| crystal | system | functional | remark | quadrupole coupling C_Q of ¹⁷O [MHz] |
|---|---|---|---|---|
| amorphous InGaZnO_x (In/Ga/Zn molar ratio 5/1/6) | O atom (bonded to 2 In and 2 Zn at 1.93 to 2.32 Å), defect-free, quenched sample 4 | r2SCAN with semicore states | such values missed their lab check; a learned potential made the glass | 2.79 |